Calculated properties

crystal & case & theory & remark & shift of the vacuum level from the unmodified surface, relative to the potential deep in the slab [eV] \\
\hline
(2×1) Si(100) with Br on every dimer atom, one each, after 3.4 nm⁻² of the Br is displaced by F & 1.18 nm² slab cell & HSE06//r²SCAN+rVV10 & r2SCAN+rVV10 missed its lab check on level shifts & 0.33 \\
a rearranged form of bare β-Si3N4(0001), after adsorbing 4.7 HF per nm² & 1.50 nm² cell & HSE06//r²SCAN+rVV10 & a rebuilt layer, which a real surface needn't reach & -0.21 \\